compound; space group; theory; remark; result
GaSbTe; R-3m; HSE06+D3; -; calculated band gap 0.00 eV
BiCdIn₂O₆; R3; r2SCAN meta-GGA; the magnetic order is undecided; "largest atomic moment 0.12 μB; magnetisation 0.06 T; size of the spin polarisation at Fermi level 63 %"